PBEsol+DMFT predicts that rhombohedral NiCN<sub>2</sub> (R-3m) (-4.5% biaxial strain parallel to (0001), zero out-of-plane strain) has a largest screened d-shell local moment in the paramagnetic phase of 1.723 μ_B and a largest equal-time local magnetic moment of any d shell of 1.804 μ_B.